Simulation summary

## TiSi2C3 [Imm2]
PBEsol+DMFT results
largest screened d-shell local moment in the paramagnetic phase: 0.009 Bohr magnetons
largest instantaneous d-shell moment m<sub>inst</sub>: 1.427 Bohr magnetons

## CaLaZnNbO<sub>6</sub> [P1]
GGA-PBEsol results
softest optical mode frequency at q = 0 (negative if unstable): 42.04 cm⁻¹
average high-frequency dielectric constant: 5.171
static refractive index n(0) averaged over directions: 2.274

## Sc2AgGa3 [Pmm2], at 8 GPa
r²SCAN results
electronic density of states near the Fermi level (within about 0.2 eV): 0.494 states/eV per atom

## Zn<sub>2</sub>GeSiSbAs<sub>3</sub> [P1]
GGA-PBEsol results
volume per atom: 23.2 Å³/atom